Simulation summary

Q: What does r2SCAN+SOC give for the (001) Ti3Ta2C4 surface [C2/m] (19.6 Å film)?
A: The work function is 3.79 eV.

Task: estimate the hybrid DFT (HSE06) result for P on the S site in ordered CdS0.25Se0.5Te0.25 [Amm2] (1 in 4).
Answer: computed maximum gap around the Fermi energy 1.161 eV and computed HOMO-LUMO energy gap ΔE_HL 0.000 eV

Task: estimate the DFT (r2SCAN) result for Pb on the Bi site in YAuBi2 [P4/mmm] (1 in 16) (remark: doubtful: the cells may differ in a second way, such as a distortion that only some of them made, so their differences needn't come from the stated change).
Answer: energy of substitution -0.10 eV

Q: What does DFT (PBEsol) give for a (11-20)-cut slab of Pt2Al3 (about 8 Å thick, with Ge for the outermost Al)?
A: The computed VBM–CBM gap is 0.00 eV.

Experimentally, CuCNS (β, R3m) has an optical gap of 3.6 eV (p-type, absorption edge at 345 nm, diffuse reflectance).
Task: estimate the GW (G0W0@r2SCAN) result for Al on the Cu site in beta-CuCNS [R3m] (1 in 8).
Answer: computed maximum gap around the Fermi energy 1.495 eV and computed HOMO-LUMO energy gap ΔE_HL 1.495 eV

Task: estimate the DFT (r2SCAN) result for a (010) film of Ti4Fe2As3 (about 11 Å thick ({10-10} on the underlying hexagonal axes), with Nb for the outermost Ti).
Answer: computed VBM–CBM gap 0.00 eV

Task: estimate the DFT (PBEsol) result for the (010) surface of FePd6Au5 [Cmmm] (17.9 Å film).
Answer: magnetic moment 0.37 μ_B/atom

Task: estimate the HSEsol result for ordered In0.8Ga0.2N [Imm2].
Answer: CBM effective mass 0.07 m₀

Task: estimate the DFT (r2SCAN) result for ordered Zr0.5Ti2.5Fe2Cu [I4/mmm].
Answer: theoretical density 6.854 g/cm3, mean nearest-neighbour distance 2.577 Å, lattice parameter a 4.229 Å, lattice parameter c 18.45 Å, average bond length from Zr to its 8 closest atoms 2.641 Å and average bond length from Ti to its 8 closest atoms 2.610 Å

Task: estimate the hybrid DFT (HSE06) result for a neutral O-site vacancy (4-fold site) in BaFeS2O8 [P-3] (36-atom cell) (remark: doubtful).
Answer: computed maximum gap around the Fermi energy 4.087 eV

Task: estimate the hybrid DFT (HSE06) result for P on the C site (6-fold site) in CsC [Pnma] (1 in 16).
Answer: lattice parameter a 9.896 Å, b 5.058 Å, lattice parameter c 10.45 Å, avg. dopant–NN distance 1.647 Å and change in average atomic volume 2.743 %

Task: estimate the SevenNet-0 (machine-learned potential) result for Cu4Hg2SnPbSe8 [Imm2].
Answer: shear modulus (VRH average) 10.32 GPa, modulus of elasticity (Hill average) 28.88 GPa, largest normal-mode wavenumber at the simulation cell's Brillouin-zone center 188.5 cm-1, Cu2HgSnSe4–Cu2HgPbSe4 mixing energy (Amm2 endmembers as reference) -4.310 meV per atom, VRH Poisson's ratio 0.399 and longitudinal sound speed in the polycrystalline material 3.097 km/s